First-principles data

With DFT-r2SCAN, we obtain for Co4PdAl5 (space group P4/mmm) a lattice parameter along the a axis of 2.811 Å, a lattice parameter c of 15.01 Å, a crystal density of 6.678 g/cm3, an average nearest-neighbour interatomic distance of 2.471 Å and a minimum distance between any two atoms of 2.441 Å. With DFT-HSE06, we obtain for the (010) face of In$_{3}$AuSr$_{2}$ (space group Cm, monoclinic) (d$_{slab}$ = 4.9 Å) (remark: doubtful: it includes the strain energy of another functional's geometry) a surface energy σ of 0.71 J/m^2. Calculations on the (100) surface of SrGaN (space group P4/nmm) (7.5 Å film) with DFT-HSE06 yield a calculated E$_{g}$ of 0.00 eV. Calculations on a neutral Ga-on-In antisite (next to 4 P) in In3GaP2Sb2 (space group R3m) (32-atom cell, from the pure elements) with DFT-r2SCAN yield a formation energy of 0.16 eV. Calculations on a vanadium-on-niobium substitution in NbTi$_{3}$N (space group R-3m, rhombohedral) (1 in every 7 substituted) with MACE-MPA-0 (machine-learned potential) yield a substitution energy of 0.08 eV. With DFT-r2SCAN, we obtain for neutral aluminum on the palladium site (Al$_{\mathrm{Pd}}$) in AlPdSr$_{2}$ (space group R3m, rhombohedral) (periodic cell with 28 atoms) an average outward breathing displacement of the defect's nearest neighbours of 0.075 Å and a largest displacement of a host atom of 0.076 Å. Calculations on the (311) face of Mn$_{3}$Ge (space group Pm-3m, cubic) (d$_{slab}$ = 4.3 Å) with DFT-r2SCAN (remark: doubtful: this method may have relaxed the cell to another structure than the given one) yield a net spin moment of 2.90 μB/atom. With SevenNet-0 (machine-learned potential), we obtain for the (11-20) surface of SrPdP (space group P-6m2) (10.2 Å film) a surface energy σ of 0.74 J/m^2.